When the (101) surface of Ba2SnSe3F2 [Pnma] is calculated with r2SCAN+rVV10, the surface energy per unit area is 0.6 J m-2.

When rhombohedral IrPtAlSi3 [No. 160] is calculated with r2SCAN, the magnetic moment is 0.0 Bohr magnetons per atom.

When a neutral N vacancy in NaSi6N4 [Cc] (N-rich) is calculated with r2SCAN, the formation energy is 4.6 eV.

We ran r2SCAN on the orthorhombic Ba8Hf3Sb4O24(241) surface [No. 65] and found that its surface energy per unit area is 1.1 J m-2.

We ran r2SCAN on monoclinic SrMgSi2O6 [No. 15] and found that its enthalpy of formation is -3.2 eV atom⁻¹.

When CsTi4Ru4Os6Al4As2 [I4/mmm] is calculated with r2SCAN, the bulk modulus B is 101 GPa.

We ran r2SCAN on tetragonal Lu2Ge2O7 and found that its bulk modulus B is 157 GPa.

When cubic MnCoPtGe [No. 216] is calculated with r2SCAN, the G is 58 GPa and the tensile modulus is 156 GPa.

When stannite-type Cu2CdSnTe4 is calculated with r2SCAN+rVV10, the mass per unit volume is 6.06 g/cc, the formation energy ΔEcp relative to the most competing phases is 13 meV per atom and the cohesive energy Ec is 3.11 eV atom⁻¹. In experiments on Cu2CdSnTe4 (I-42m), the density is 6.127 g/cm³ (stannite, 300 K, X-ray).

When tetragonal Na2Y2Cd3 [No. 139] is calculated with r2SCAN+rVV10, the G is 13 GPa and the tensile modulus is 32 GPa.

When rhombohedral GeV2F12 [No. 148] is calculated with r2SCAN+U+rVV10, the theoretical Eg (direct) is 1.51 eV.

We ran r2SCAN on rhombohedral La2MgNiO6 [No. 148] and found that its bulk modulus B is 168 GPa.